1. BeZn3Te4 (I-42m), -2% biaxial strain in the (001) plane: DSH calculated band gap 2.92 eV
2. TiAuAl2 (#123): PBEsol atomic volume 15.5 A^3/atom
3. Sc3CuO6 (#2): PBEsol atomic volume 10.7 A^3/atom
4. AgMg2InO4 (#121): SevenNet-0+D3(BJ) (machine-learned potential) minimum optical phonon frequency ω_min at the Γ point (imaginary modes negative) 66.01 1/cm
5. stannite Cu2HgSiTe4 (I-42m), -0.8% uniaxial strain along [100]: PBE0+SOC calculated direct band gap 1.275 eV, total energy per atom referenced to zero strain 0.238 meV atom⁻¹, uniaxial stress σ (positive in tension) -0.338 GPa
6. Ba2CuO2Se (P4/mmm): HSE06 calculated band gap 0.00 eV
7. TiSn2Se6 (C2/m): rVV10 (remark: without LO-TO splitting) maximum zone-center phonon frequency (no LO-TO splitting) 243 1/cm
8. ordered Mg0.8Zn0.2O (#87): rigid-ion Morse (force field) atomic volume 9.4 A^3/atom
9. Cs2PbZn2S4 (#12): MACE-MPA-0+D3(BJ) (machine-learned potential) bulk modulus B 28 GPa
10. MgZrRu4 (F-43m), +3% biaxial strain in the (001) plane: PET-OMAD-S (machine-learned potential) total energy per atom referenced to zero strain 11.08 meV atom⁻¹, average in-plane stress (σ_xx + σ_yy)/2 (tensile > 0) 5.076 GPa
11. Ir6Zn3ZrAl2 (#71): r2SCAN density of electronic states g(E) within roughly 0.4 eV on either side of the Fermi level 0.218 states/eV per atom
12. W5Ti3 (#115): r2SCAN formation enthalpy 0.07 eV atom⁻¹
13. MgCd4S2Te3 (#160): PBEsol+D3(BJ) atomic volume 29.1 A^3/atom
14. VNbCSn (#187): PET-MAD-S 1.6 (machine-learned potential) minimum optical phonon frequency ω_min at the Γ point (imaginary modes negative) 73.38 1/cm
15. InCdSb (#186): r2SCAN atomic volume 27.9 A^3/atom
16. Sn7Si (R3m), +0.75% biaxial strain in the (11-20) plane: PET-OMAD-S (machine-learned potential) total energy per atom referenced to zero strain 0.895 meV atom⁻¹, average in-plane stress (σ_xx + σ_yy)/2 (tensile > 0) 0.585 GPa
17. B3 aluminum monophosphide, uniaxial strain ε = -1% along [110]: PET-OMAD-S (machine-learned potential) Tr(κ_L)/3 at 300 K 87.95 W/m·K, Tr(κ_L)/3 at 300 K with zero isotopic mass variance 87.95 W/m·K; vs experiment: unstrained AlP (zincblende, F-43m): thermal conductivity = 90 W/(m K) (298 K)
18. MnIr2 (#65), uniaxial strain ε = +2.4% along [010]: SevenNet-l3i5 (machine-learned potential) atomic volume 13.6 A^3/atom
19. Y2S (P63mc): PBEsol (remark: doubtful) phonon-limited basal-plane resistivity at 300 K 79.23 micro-ohm cm, c-axis ρ_e-ph at 300 K 76.16 micro-ohm cm, λ 0.334, conduction-electron mean free path at 300 K 5.093 nm
20. Ti4Ta4CrMo (#2), under biaxial strain of -1.2% in the (001) plane: PBEsol minimum optical phonon frequency ω_min at the Γ point (imaginary modes negative) 91.40 1/cm
21. Li2B2ZrO6 (R-3m): PBEsol minimum optical phonon frequency ω_min at the Γ point (imaginary modes negative) -184.2 1/cm, direction-averaged optical dielectric constant 3.341, polarization-averaged long-wavelength refractive index 1.828, birefringence n_∥ − n_⊥ relative to the optic axis -0.118
22. TiMoInC (#186): PBEsol (remark: without LO-TO splitting) maximum zone-center phonon frequency (no LO-TO splitting) 679 1/cm
23. Sc3Pt2Zn (#123): r2SCAN (remark: doubtful) density of electronic states g(E) within roughly 0.2 eV on either side of the Fermi level 0.473 states/eV per atom
24. Cu2InGaTe4 (#121): OFR2 formation enthalpy -0.30 eV atom⁻¹